Calculated properties

Crystal; Space group; Case; Method; Result; experimental value
Mo₃S₄Se₂; Cm, #8; +1.5% biaxial strain in the (001) plane; PET-OMat-S+D3(BJ) (machine-learned potential); "energy relative to the unstrained cell 2.551 meV/atom; mean in-plane stress, positive in tension 1.486 GPa"; -
ZrMn₂Zn₃; P4/mmm, #123; -3% biaxial strain in the (001) plane; N12; "density of states within about 0.4 eV of the Fermi level 0.794 states/eV per atom; largest spin moment on one atom 2.967 μB"; -
V₂O₅; Pbam, #55; +1.5% shear strain between [010] and [001]; HSE06 hybrid DFT; calculated band gap 2.50 eV; V2O5 (Pmmn): band gap 2.17 eV (n-type, bulk oxide)
B2NAs; P3m1; -; rev-vdW-DF2; volume 12.1 Å³ per atom; -